{"formula": "trigonal Ca2SrF6", "sg": "P-31m", "xc": "r2SCAN meta-GGA", "remark": "without LO-TO splitting", "highest-frequency Γ mode without LO–TO splitting [1/cm]": 394}
{"formula": "ZrNi5", "sg": "Cmmm", "case": "+0.8% uniaxial strain along [010]", "xc": "HSE06 hybrid DFT", "remark": "without LO-TO splitting", "highest-frequency Γ mode without LO–TO splitting [1/cm]": 254}
{"formula": "rhombohedral Al4P2AsSb", "sg": "R3m", "case": "-1.5% isotropic strain within the (0001) plane", "xc": "r2SCAN meta-GGA", "remark": "without LO-TO splitting", "highest-frequency Γ mode without LO–TO splitting [1/cm]": 444}
{"formula": "tetragonal CoAg2Ba2O2Se2", "sg": "I4/mmm", "xc": "GGA-PBEsol", "remark": "without LO-TO splitting", "highest-frequency Γ mode without LO–TO splitting [1/cm]": 391}
{"formula": "TiHfSb", "sg": "I4/mmm", "xc": "GGA-PBEsol", "remark": "without LO-TO splitting", "highest-frequency Γ mode without LO–TO splitting [1/cm]": 228}
{"formula": "trigonal CMo2", "sg": "P-3m1", "xc": "AM05", "remark": "without LO-TO splitting", "highest-frequency Γ mode without LO–TO splitting [1/cm]": 630}
{"formula": "La4Mg3Ga", "sg": "R-3m", "case": "+1.5% uniaxial strain along [1-100]", "xc": "GGA-PBEsol", "remark": "without LO-TO splitting", "highest-frequency Γ mode without LO–TO splitting [1/cm]": 208}
{"formula": "monoclinic HgCd2MgSeTe3", "sg": "Cm", "xc": "GGA-PBEsol", "remark": "without LO-TO splitting", "highest-frequency Γ mode without LO–TO splitting [1/cm]": 267}
{"formula": "Au2AgZn", "sg": "P4/mmm", "xc": "HISS", "remark": "without LO-TO splitting", "highest-frequency Γ mode without LO–TO splitting [1/cm]": 169}
{"formula": "Cr3Si-type RhNb3", "xc": "GGA-PBEsol", "remark": "without LO-TO splitting", "highest-frequency Γ mode without LO–TO splitting [1/cm]": 285}
{"formula": "orthorhombic La3PS2", "sg": "Immm", "case": "lattice parameters set to Y3PS2 values", "xc": "SevenNet-l3i5 (machine-learned potential)", "remark": "without LO-TO splitting", "highest-frequency Γ mode without LO–TO splitting [1/cm]": 329}
{"formula": "stannite HgCu2GeS4", "case": "shear strain of +2.25% between the [001] and [110] directions", "xc": "MACE-MPA-0+D3(BJ) (machine-learned potential)", "remark": "without LO-TO splitting", "highest-frequency Γ mode without LO–TO splitting [1/cm]": 352}